tetragonal Fe$_{3}$Pt$_{4}$Ag (P4/mmm) was studied in r2SCAN, where its elastic stiffness C11 equals 324 GPa, its elastic stiffness C12 equals 106 GPa, its elastic stiffness C13 equals 166 GPa, its elastic stiffness C33 equals 268 GPa, its elastic stiffness C44 equals 80.7 GPa and its elastic stiffness C66 equals 41.3 GPa.

orthorhombic Y$_{2}$Pt$_{4}$Zn$_{3}$ (Cmce) was studied in r2SCAN, where its orbital-resolved DOS at E$_{F}$ for Y 4d (eV⁻¹ per Y atom) equals 0.46, its orbital-resolved DOS at E$_{F}$ for Pt 5d (eV⁻¹ per Pt atom) equals 0.16 and its orbital-resolved DOS at E$_{F}$ for Zn 3d (eV⁻¹ per Zn atom) equals 0.012.

Within r2SCAN, Sc2FeCo3 (R-3m) is found to have a Fe–Co nearest-neighbor distance of 2.42 Å and a Sc–Co nearest-neighbor distance of 2.81 Å.

monoclinic Na$_{2}$ZrTe$_{2}$Se (C2/m) was studied in r²SCAN+rVV10, where its Se 4p-band center vs. VBM (occupied states) equals -2.67 eV.